compound  symmetry  method  formation energy [eV per atom]
Li2CaBeF6  Cmc21  r2SCAN  -3.6